First-principles data

compound  system  functional  remark  result
Q³ α-cristobalite SiO2(101) surface (4.9 SiOH nm⁻²)  band of the torsion of OH bonded to Si (one mode per cell) at the reacting site after the step O-HfI3* + H → O-HfI2* + HI (earlier: HfI4 binds at O-H and loses I as HI), A_cell = 1.6 nm²  PBEsol  such values missed their lab check in r2SCAN+rVV10; the product may have lower forms  ν̃_harm 461 1/cm
gaseous As(iPr)3  name: triisopropylarsine  G0W0@ωB97X-D3(BJ)//ωB97X-D3(BJ)  -  binding energy of occupied level 1, counted from the highest, with levels of like energy grouped 8.1 eV; binding energy of occupied level 2, counted from the highest, with levels of like energy grouped 9.8 eV; binding energy of occupied level 3, counted from the highest, with levels of like energy grouped 12.0 eV; binding energy of occupied level 4, counted from the highest, with levels of like energy grouped 12.3 eV; binding energy of occupied level 5, counted from the highest, with levels of like energy grouped 13.6 eV; binding energy of occupied level 6, counted from the highest, with levels of like energy grouped 14.0 eV